## monoclinic As2BaP (space group C2/m, no. 12)
PBEsol results
remark: doubtful: the gap is so narrow that the bands may be inverted
hole eff. mass (directional harmonic avg.): 0.383 m0

## rhombohedral Cs2O8PbSe2 (space group R-3m, no. 166)
PBEsol results
hole eff. mass (directional harmonic avg.): 2.728 m0
Voigt–Reuss–Hill shear modulus: 13.79 GPa
modulus of elasticity (Hill average): 36.32 GPa
elastic modulus C11: 54.54 GPa
elastic modulus C12: 32.12 GPa